Computed values

Formula; System; Functional; Remark; Result
gaseous GaCl3(CO); name: carbonyltrichlorogallium; binary-encounter-Bethe (BEB) theory on G0W0 levels//ωB97X-D3(BJ); this method missed its lab check; maximum of the total ionization cross section σ_ion(E) for electron collisions 15.1 Å²
gaseous Cu(acac)(NMe3); name: (acetylacetonato)(trimethylamine)copper; binary-encounter-Bethe (BEB) theory on Hartree-Fock orbitals with an ωB97M-V threshold; "not checked against measurements; its ionization threshold is unsure"; "maximum of the total ionization cross section σ_ion(E) for electron collisions 27.2 Å²; electron impact energy at maximum σ_ion 88 eV"